Calculated properties

Task: estimate the rMS-RPBEl result for Co₂PtNi [I4/mmm].
Answer: computed band gap 0.0 eV